First-principles data

According to rev-vdW-DF2//r2SCAN+rVV10, the reaction Al(CF3COO)2* + F* + CF3COOH(g) → Al(CF3COO)3* + HF(g) at a top Al atom (originally bonded to 5 F) on α-AlF₃(011̄2), 5c site (simulation cell with a 1.92 nm² cross-section parallel to the surface) (remark: not checked against measurements; a state may be metastable) has a ΔE of ligand uptake of 0.95 eV. At the rev-vdW-DF2//r2SCAN+rVV10 level, the reaction ZrI* + F* + SiI4(g) → ZrI2* + SiFI3(g) at the added Zr atom (originally bonded to 6 F) on β-ZrF₄(100) carrying one extra ZrF₄ formula unit (simulation cell with a 1.54 nm² cross-section parallel to the surface) (remark: not checked against measurements) shows a ΔE of ligand uptake of -0.10 eV. At the rev-vdW-DF2//r2SCAN+rVV10 level, the reaction Sn* + F* + SiBr4(g) → SnBr* + SiFBr3(g) at a top Sn atom (originally bonded to 5 O and 1 F) on rutile-structured SnO₂(110) after surface fluorination to 9.3 F/nm² (simulation cell with a 1.29 nm² cross-section parallel to the surface) (remark: not checked against measurements; sensitive to the slab's thickness) shows a ΔE of ligand uptake of -0.89 eV. According to rev-vdW-DF2//r2SCAN+rVV10, the reaction Mn* + CNCH3(g) → Mn(CNCH3)* at a top Mn atom (originally bonded to 5 Cl) on MnCl₂(101̄4) surface (simulation cell with a 1.58 nm² cross-section parallel to the surface) (remark: not checked against measurements) has a ΔE of ligand uptake of -0.90 eV. At the rev-vdW-DF2//r2SCAN+rVV10 level, the reaction Zr(OCH3)2* + F* + Si(CH3)3(OCH3)(g) → Zr(OCH3)3* + SiF(CH3)3(g) at a top Zr atom (originally bonded to 6 F) on glassy ZrF₄ (simulation cell with a 1.39 nm² cross-section parallel to the surface) (remark: not checked against measurements; a state may be metastable; one site of one small amorphous model) shows a ΔE of ligand uptake of -0.23 eV. At the RPBE//r2SCAN+rVV10 level, the reaction Ga* + F* + Hdmae(g) → Ga(dmae)* + HF(g) (dmae = 2-dimethylaminoethoxide) at a top Ga atom (originally bonded to 5 F) on GaF3(01-12) at its fivefold site (2.01 nm² cell) (remark: not checked against measurements) shows a ΔE of ligand uptake of 0.04 eV. At the rev-vdW-DF2//r2SCAN+rVV10 level, the reaction Ti(dmae)2* + Hdmae(g) → Ti(dmae)3* + H* (on O) (dmae = 2-dimethylaminoethoxide) at a top Ti atom (originally bonded to 5 O) on adsorbate-free anatase TiO₂(101) (simulation cell with a 1.55 nm² cross-section parallel to the surface) (remark: not checked against measurements; a state may be metastable; crowded by its periodic images) shows a ΔE of ligand uptake of -0.32 eV. According to rev-vdW-DF2//r2SCAN+rVV10, the reaction Ca* + F* + SiI4(g) → CaI* + SiFI3(g) at a top Ca atom (originally bonded to 7 F) on CaF₂(111) surface (simulation cell with a 1.52 nm² cross-section parallel to the surface) (remark: not checked against measurements) has a ΔE of ligand uptake of -0.55 eV. According to RPBE//r2SCAN+rVV10, the reaction Cr* + F* + SiCl4(g) → CrCl* + SiFCl3(g) at a top Cr atom (originally bonded to 5 F) on CrF₃(011̄2) (5-fold-coordinated site) (simulation cell with a 1.27 nm² cross-section parallel to the surface) (remark: not checked against measurements; a state may be metastable) has a ΔE of ligand uptake of -0.36 eV. According to ωB97M-V//r2SCAN+rVV10, the reaction SnBr* + F* + HBr(g) → SnBr2* + HF(g) at a top Sn atom (originally bonded to 6 F) on SnF₄(001) surface (simulation cell with a 1.65 nm² cross-section parallel to the surface) (remark: not checked against measurements; a state may be metastable) has a ΔE of ligand uptake of 0.65 eV. According to rev-vdW-DF2//r2SCAN+rVV10, the reaction Si(CF3COO)3* + CF3COOH(g) → Si(CF3COO)4* + H* (on O) at a top Si atom (originally bonded to 4 O) on amorphous SiO2 with 1.4 free OH per nm² (1.45 nm² cell) (remark: not checked against measurements; a state is an ion pair, not a neutral adsorbed molecule; a state may be metastable; another Si also takes a fifth neighbour, which the equation doesn't show; crowded by its periodic images; one patch of a glass that a learned potential made; the site is in a strained three-membered ring; the surface is metastable, as it has a lower form) has a ΔE of ligand uptake of -0.67 eV. According to rev-vdW-DF2//r2SCAN+rVV10, the reaction Zn* + CH3CN(g) → Zn(CH3CN)* at a top Zn atom (originally bonded to 5 F) on ZnF₂(110) surface (simulation cell with a 1.65 nm² cross-section parallel to the surface) (remark: not checked against measurements) has a ΔE of ligand uptake of -1.15 eV. At the r2SCAN+rVV10 level, the reaction Hf* + F* + H(Me2amd)(g) → Hf(Me2amd)* + HF(g) (Me2amd = N,N'-dimethylacetamidinate) at a top Hf atom (originally bonded to 6 F; already out on the surface, 6.3 Å from its lattice site) on F-terminated m-HfO₂(1̄11) (18.3 F nm⁻²) (on a reconstructed surface, cell area 1.31 nm²) (remark: not checked against measurements; the surface has many rebuilt forms, and lower ones may exist; the surface is metastable, as it has a lower form) shows a ΔE of ligand uptake of -0.04 eV. At the r2SCAN+rVV10 level, the reaction Mg* + CH3CN(g) → Mg(CH3CN)* at a top Mg atom (originally bonded to 5 F) on MgF₂(110) surface (simulation cell with a 1.58 nm² cross-section parallel to the surface) (remark: not checked against measurements) shows a ΔE of ligand uptake of -1.26 eV. According to rev-vdW-DF2//r2SCAN+rVV10, the reaction Sc(HCOO)* + F* + HCOOH(g) → Sc(HCOO)2* + HF(g) at a top Sc atom (originally bonded to 6 F) on ScF₃(100) surface at a six-coordinate site (simulation cell with a 1.62 nm² cross-section parallel to the surface) (remark: not checked against measurements) has a ΔE of ligand uptake of 0.03 eV. At the rev-vdW-DF2//r2SCAN+rVV10 level, the reaction HfH3* + F* + SiH4(g) → HfH4* + SiH3F(g) at a top Hf atom (originally bonded to 6 F) on glassy HfOF₂ (simulation cell with a 1.39 nm² cross-section parallel to the surface) (remark: not checked against measurements; one site of one small amorphous model) shows a ΔE of ligand uptake of 0.69 eV. According to r2SCAN+rVV10, the reaction Pd* + Cl* + HBr(g) → PdBr* + HCl(g) at a top Pd atom (originally bonded to 4 Cl) on α-PdCl₂(110) (simulation cell with a 1.55 nm² cross-section parallel to the surface) (remark: not checked against measurements) has a ΔE of ligand uptake of -0.28 eV. According to rev-vdW-DF2//r2SCAN+rVV10, the reaction GaCl3* + THF(g) → GaCl3(THF)* at a top Ga atom (originally bonded to 3 O) on bare β-Ga2O3(010) (1.37 nm² cell) (remark: not checked against measurements; a state may be metastable; the surface is metastable, as it has a lower form) has a ΔE of ligand uptake of -0.48 eV. At the ωB97M-V//r2SCAN+rVV10 level, the reaction Ag* + PMe3(g) → Ag(PMe3)* at a top Ag atom (originally bonded to 4 Cl) on AgCl(100) surface (simulation cell with a 1.81 nm² cross-section parallel to the surface) (remark: not checked against measurements; the whole slab distorted, so it may not be the real surface) shows a ΔE of ligand uptake of -1.32 eV. According to ωB97M-V//r2SCAN+rVV10, the reaction Y* + F* + SiI4(g) → YI* + SiFI3(g) at a top Y atom (originally bonded to 3 O and 3 F) on fluorinated bixbyite Y₂O₃(111), F areal density 3.1 × 10¹⁴ cm⁻² (simulation cell with a 1.94 nm² cross-section parallel to the surface) (remark: not checked against measurements; a state may be metastable) has a ΔE of ligand uptake of -0.54 eV. According to RPBE//r2SCAN+rVV10, the reaction Mg(SCH3)* + Cl* + CH3SH(g) → Mg(SCH3)2* + HCl(g) at a top Mg atom (originally bonded to 5 Cl) on MgCl₂(101̄4) surface (simulation cell with a 1.56 nm² cross-section parallel to the surface) (remark: not checked against measurements) has a ΔE of ligand uptake of 0.98 eV. According to r2SCAN+rVV10, the reaction Hf(CH3COO)3* + Cl* + CH3COOH(g) → Hf(CH3COO)4* + HCl(g) at a top Hf atom (originally bonded to 4 O and 3 Cl) on chlorinated monoclinic HfO2(-111), with 9.2 Cl per nm² (1.31 nm² cell) (remark: not checked against measurements; includes the strain of a crowded layer; may include a rearrangement of the surface) has a ΔE of ligand uptake of -0.39 eV. According to HSE06-D3(BJ)//r2SCAN+rVV10, the reaction Al* + F* + Al(CH3)3(g) → Al(CH3)* + AlF(CH3)2(g) at a top Al atom (originally bonded to 3 F and 3 O) on surface-fluorinated α-Al₂O₃(0001), 10.2 F nm⁻² (on a reconstructed surface, cell area 1.37 nm²) (remark: not checked against measurements; a state may be metastable; the surface has many rebuilt forms, and lower ones may exist) has a ΔE of ligand uptake of -0.27 eV.